Simulation summary

| Compound | Space group | Theory | Remark | net spin moment [Bohr magnetons per atom] |
|---|---|---|---|---|
| AgBI4 | I-4 | r2SCANh | - | 0.0 |
| LiCuMgSnSe4 | I-4 | r2SCAN+rVV10 | - | 0.0 |
| PbNiO(BO3) | Pnma | r2SCAN+U | - | 0.1 |
| FeSc3O6 | P1 | r2SCAN+U | - | 0.0 |
| CoPd5Bi4Se4 | C2 | DFT (r2SCAN) | the magnetic order is undecided | 0.0 |
| BaCO3 (barium carbonate) | Cmcm | DFT (r2SCAN) | - | 0.0 |
| MgCdSi | Pm | DFT (r2SCAN) | - | 0.0 |
| PtSnO4(CO2) | P63mc | r2SCAN+rVV10 | - | 0.0 |
| Al2ZrN3 | P63mc | DFT (r2SCAN) | - | 0.0 |
| BaNiC2 | P4/mmm | DFT (PBEsol) | - | 0.0 |
| Sr5P2O2 | Pbam | r2SCAN+rVV10 | - | 0.0 |
| BaSr3Si2 | Pmn21 | SCAN | - | 0.0 |
| Ac2O2Se | P-3m1 | r2SCAN+rVV10 | - | 0.0 |
| Os2Si | Cmcm | DFT (r2SCAN) | - | 0.0 |
| SiAs2S5 | P21/c | r2SCAN+rVV10 | - | 0.0 |
| MgBe3GeB3P3O18 | P-6c2 | hybrid DFT (HSE06) | - | 0.0 |
| BaLaO2 | Pm | DFT (r2SCAN) | the magnetic order is undecided | 0.0 |
| InVO3 | P4mm | r2SCAN+U | - | 0.0 |
| CsLiAu2 | I-42d | DFT (r2SCAN) | - | 0.0 |
| CuFeTeO5F | Pna21 | r2SCAN+U | - | 0.0 |
| antiperovskite Co3SnC | - | DFT (PBEsol) | - | 0.3 |
| NaLiMg3S4 | P3m1 | r2SCAN+rVV10 | - | 0.0 |
| Zr4C3 | P4122 | DFT (r2SCAN) | - | 0.0 |
| Ti5Ge | P21/m | DFT (r2SCAN) | - | 0.0 |